Calculated properties

| formula | symmetry | method | remark | total magnetic moment per atom [Bohr magnetons per atom] |
|---|---|---|---|---|
| H₂Si₂CO₃ | C2 | DFT-PBE | - | 0.00 |
| LuNpN₂ | P4/nmm | DFT-r2SCAN | the magnetic order is undecided | 0.00 |